DFT results

- BiCdO3 (R3, no. 146): r²SCAN shifted to the HSE06 gap refractive index in the long-wavelength limit 2.37, high-frequency dielectric constant 5.63, n(589 nm) 2.76, birefringence Δn at long wavelengths 0.153, birefringence value (Δn) at λ = 589 nm 0.347, direct absorption edge (α = 1 μm⁻¹) 2.37 eV